Computed values

r2SCAN+rVV10 gives polar orthorhombic (Pca21) Hf0.5Zr0.5O2 with Ce on 12.5% of the cation sites ((111) film at 0% biaxial strain, one quasi-random Hf14Zr14Ce4O64 cell, uniform polarization reversal with oxygen crossing the cation planes, through Pbcm) a mean anion displacement relative to the cations of 0.748 Å and a path-averaged effective charge of an anion of -2.04 e. r2SCAN+rVV10 gives wurtzite AlN with 16.7% Mg and 16.7% Hf on the cation sublattice ((0001) thin film, in-plane biaxial strain +1%, one Al32Mg8Hf8N48 quasirandom supercell, homogeneous ferroelectric switching along the path through the planar h-BN-like configuration) a mean anion displacement relative to the cations of 1.043 Å and a path-averaged effective charge of an anion of -3.03 e. r2SCAN+rVV10 predicts that wurtzite AlN with 8.33% Be and 8.33% Hf on the cation sublattice (0 GPa, one Al40Be4Hf4N48 quasirandom supercell, spatially uniform +P to −P switching through P6_3/mmc) has a mean anion displacement relative to the cations of 1.124 Å and a path-averaged effective charge of an anion of -2.96 e. r2SCAN+rVV10 gives wurtzite Al0.75Sc0.25N with Mg on 4.17% of the cation sites and Si on 4.17% of the cation sites (stress-free, one quasi-random Al32Sc12Si2Mg2N48 cell, uniform polarization reversal through the layered hexagonal structure) a mean anion displacement relative to the cations of 1.082 Å and a path-averaged effective charge of an anion of -3.02 e. r2SCAN+rVV10 gives N-doped Pca2₁ Hf0.5Zr0.5O2 with N substituting on 3.12% of the anion sublattice and compensating O vacancies on 1.56% of O sites (-2% biaxially strained (111) film, disorder represented by a single Hf16Zr16O61N2 SQS, concerted polarization flip along the tetragonal pathway) (remark: the tetragonal structure is distorted) a mean anion displacement relative to the cations of 0.546 Å and a path-averaged effective charge of an anion of -1.98 e. r2SCAN+rVV10 gives wurtzite Zn0.67Mg0.33O:In with 4.17% cation-site substitution and 2.08% of cation sites vacant for charge compensation (0 GPa, one Zn29Mg16In2O48 quasirandom supercell, spatially uniform +P to −P switching through P6_3/mmc) a mean anion displacement relative to the cations of 1.097 Å and a path-averaged effective charge of an anion of -2.01 e. r2SCAN+rVV10 gives wurtzite AlN with 8.33% Zn and 8.33% Zr on the cation sublattice ((0001) thin film, in-plane biaxial strain +2%, one Al40Zn4Zr4N48 quasirandom supercell, homogeneous ferroelectric switching along the path through the planar h-BN-like configuration) a mean anion displacement relative to the cations of 1.057 Å and a path-averaged effective charge of an anion of -3.02 e. r2SCAN+rVV10 gives polar Pca2₁ ZrO2 with cation-site V and anion-site N fractions of 3.12% and 1.56% respectively (zero external stress, single Zr31VO63N SQS cell, concerted ferroelectric switching via tetragonal geometry) a mean anion displacement relative to the cations of 0.548 Å and a path-averaged effective charge of an anion of -1.96 e. r2SCAN+rVV10 predicts that La/Ta co-substituted Pca2₁ HfO2 (La on 6.25% of cation sites, Ta on 6.25% of cation sites) (biaxially strained (0%) (001) film, single Hf28La2Ta2O64 SQS, coherent polarization reversal, O-crossing path through Pbcm (cation planes traversed)) has a mean anion displacement relative to the cations of 0.711 Å and a path-averaged effective charge of an anion of -2.04 e. r2SCAN+rVV10 predicts that polar Pca2₁ ZrO2 with cation-site La and anion-site Cl fractions of 3.12% and 1.56% respectively (0 GPa, one Zr31LaO63Cl quasirandom supercell, spatially uniform +P to −P switching, cross-plane oxygen motion through Pbcm) has a mean anion displacement relative to the cations of 0.680 Å and a path-averaged effective charge of an anion of -2.03 e. r2SCAN+rVV10 predicts that wurtzite GaN with Ca on 16.7% of the cation sites and Si on 16.7% of the cation sites ((0001) film at 0% biaxial strain, one quasi-random Ga32Ca8Si8N48 cell, uniform polarization reversal through the layered hexagonal structure) has a mean anion displacement relative to the cations of 1.248 Å and a path-averaged effective charge of an anion of -3.00 e. r2SCAN+rVV10 gives wurtzite ZnS with Cd on 4.17% of the cation sites (stress-free, one quasi-random Zn46Cd2S48 cell, uniform polarization reversal through the layered hexagonal structure) a mean anion displacement relative to the cations of 1.574 Å and a path-averaged effective charge of an anion of -1.98 e. r2SCAN+rVV10 gives Y/Nb co-substituted Pca2₁ ZrO2 (Y on 6.25% of cation sites, Nb on 6.25% of cation sites) ((001) film, +2% biaxial strain, Zr28Y2Nb2O64 SQS cell, homogeneous polarization switching with polar and spacer layers interchanged) a mean anion displacement relative to the cations of 0.511 Å and a path-averaged effective charge of an anion of -1.89 e. r2SCAN+rVV10 predicts that polar Pca2₁ orthorhombic ZrO2 (film orientation (011), biaxial strain +2%, switching mode uniform, path with polar and spacer layers exchanged) has a mean anion displacement relative to the cations of 0.533 Å and a path-averaged effective charge of an anion of -1.94 e. r2SCAN+rVV10 predicts that polar orthorhombic (Pca21) HfO2 with La on 6.25% of the cation sites and compensating vacancies on 1.56% of the O sites ((001) film at -3% biaxial strain, one quasi-random Hf30La2O63 cell, uniform polarization reversal with oxygen crossing the cation planes, through Pbcm) has a mean anion displacement relative to the cations of 0.669 Å and a path-averaged effective charge of an anion of -1.96 e. r2SCAN+rVV10 gives wurtzite Al0.67Sc0.33N with 4.17% Mg and 4.17% Si on the cation sublattice (0 GPa, one Al28Sc16Si2Mg2N48 quasirandom supercell, spatially uniform +P to −P switching through P6_3/mmc) a mean anion displacement relative to the cations of 1.062 Å and a path-averaged effective charge of an anion of -3.03 e. r2SCAN+rVV10 gives polar orthorhombic (Pca21) HfO2 with Er on 6.25% of the cation sites and compensating vacancies on 1.56% of the O sites ((111) film at 0% biaxial strain, one quasi-random Hf30Er2O63 cell, uniform polarization reversal with oxygen crossing the cation planes, through Pbcm) a mean anion displacement relative to the cations of 0.703 Å and a path-averaged effective charge of an anion of -2.03 e. r2SCAN+rVV10 predicts that the polar Pca2₁ phase of Hf0.5Zr0.5O2 with 3.12 cat.% Be and compensating vacancies on 1.56% of O sites ((111) film, -2% biaxial strain, Zr16Hf15BeO63 SQS cell, homogeneous polarization switching with polar and spacer layers interchanged) has a mean anion displacement relative to the cations of 0.540 Å and a path-averaged effective charge of an anion of -2.00 e. r2SCAN+rVV10 gives wurtzite ZnO with 8.33% Na and 8.33% Sc on the cation sublattice (0 GPa, one Zn40Na4Sc4O48 quasirandom supercell, spatially uniform +P to −P switching through P6_3/mmc) a mean anion displacement relative to the cations of 1.131 Å and a path-averaged effective charge of an anion of -2.02 e. r2SCAN+rVV10 gives polar orthorhombic (Pca21) HfO2 with Y on 6.25% of the cation sites and Ta on 6.25% of the cation sites ((001) film at -2% biaxial strain, one quasi-random Hf28Y2Ta2O64 cell, uniform polarization reversal with the polar and spacer layers swapping roles) a mean anion displacement relative to the cations of 0.597 Å and a path-averaged effective charge of an anion of -2.02 e. r2SCAN+rVV10 gives polar orthorhombic ZrO2 (S.G. 29, Pca21), 1.56% O site vacancies, uncompensated ((001) film at 0% biaxial strain (Zr32O63 cell), homogeneous polar-to-reversed-polar path via tetragonal symmetry) a mean anion displacement relative to the cations of 0.595 Å and a path-averaged effective charge of an anion of -1.97 e. r2SCAN+rVV10 gives polar orthorhombic (Pca21) ZrO2 with Sr on 3.12% of the cation sites and Ta on 6.25% of the cation sites (stress-free, one quasi-random Zr29Ta2SrO64 cell, uniform polarization reversal with the polar and spacer layers swapping roles) a mean anion displacement relative to the cations of 0.576 Å and a path-averaged effective charge of an anion of -1.97 e. r2SCAN+rVV10 gives polar orthorhombic (Pca21) HfO2 with Y on 6.25% of the cation sites and compensating vacancies on 1.56% of the O sites ((111) film at -2% biaxial strain, one quasi-random Hf30Y2O63 cell, uniform polarization reversal through the tetragonal structure) a mean anion displacement relative to the cations of 0.555 Å and a path-averaged effective charge of an anion of -1.95 e. r2SCAN+rVV10 predicts that the polar Pca2₁ phase of Hf0.5Zr0.5O2 with 12.5 cat.% Sc and compensating vacancies on 3.12% of O sites (-2% biaxially strained (001) film, disorder represented by a single Hf14Zr14Sc4O62 SQS, concerted polarization flip along the tetragonal pathway) (remark: the polar phase is strongly distorted) has a mean anion displacement relative to the cations of 0.450 Å and a path-averaged effective charge of an anion of -2.04 e.